{"compound": "amorphous phase of In-Ga-Zn-O with 1:3:6 cation stoichiometry", "system": "Zn atom (bonded to 4 O; 3.49 Å from the defect) at an O vacancy holding one H (charge +1; as H on metal; the missing O was bonded to 1 Ga and 2 Zn; nearest metals Zn at 1.8 Å, Ga at 1.8 Å, Ga at 2.8 Å, Zn at 2.9 Å and Zn at 3.4 Å)", "method": "DFT (r2SCAN)", "remark": "such values missed their lab check; a learned potential made the glass", "⁶⁷Zn C_Q [MHz]": 24.4, "η_Q": 0.59}
{"compound": "amorphous gallium zinc oxide with an atomic Ga:Zn ratio of 1:5", "system": "Zn atom (bonded to 5 O; to 4 O without the defect; 2.41 Å from the defect) at interstitial H (charge -1; as a hydroxyl; nearest metals Zn at 2.4 Å, Zn at 2.5 Å, Zn at 2.6 Å, Zn at 2.6 Å and Zn at 2.8 Å)", "method": "DFT (r2SCAN)", "remark": "such values missed their lab check; a learned potential made the glass; it may ionize in a larger cell; metals trap two of the electrons, and in HSE06 such forms are almost never as stable as charge +1; includes a lasting rearrangement of the glass", "⁶⁷Zn C_Q [MHz]": -15.7, "η_Q": 0.65}